silicon(II) sulfide (Imma, #74) / MVS / calculated bandgap energy 0.47 eV
ordered In0.25Sc0.125Al0.625N (Cm, #8) / HSE06 hybrid DFT / calculated bandgap energy 3.21 eV
MgPbSe2 (C2/m, #12) / B1WC / calculated bandgap energy 1.33 eV
TlSe-type In0.5Ga0.5Se (I4/mcm, #140), under uniaxial strain of +2.4% in the [110] direction, other dimensions fixed / HISS / calculated bandgap energy 0.42 eV
Sn3Zn3Se4Te2 (P3m1, #156) / M08-SO (remark: doubtful) / calculated bandgap energy 1.43 eV
tetragonal potassium trifluoromanganate (I4/mcm, #140), +3% [001] uniaxial strain / HSE12 (remark: not the ground state) / calculated bandgap energy 4.51 eV
C10H18Br2N4Te2Sn (P-1, #2) / HSE06+D3(BJ) / calculated bandgap energy 3.75 eV
Ta6O (C2/m, #12), at p = 3 GPa / GGA-PBEsol / calculated bandgap energy 0.00 eV